DFT results

Crystal & Symmetry & Case & Theory & Remark & 50% accumulation frequency of the lattice thermal conductivity [THz] & Phonon mean free path at 50% cumulative thermal conductivity [nm] \\
\hline
zincblende BP & F-43m, #216 & silicon interstitial defect, neutral defects, 1 × 10²⁰ cm⁻³, 300 K, RTA & HSE06 (partly with r²SCAN force constants) + T-matrix and Boltzmann transport & the same calculation in r2SCAN missed its lab check; from a small supercell, whose images affect the defect strongly & 2.9 & 1100 \\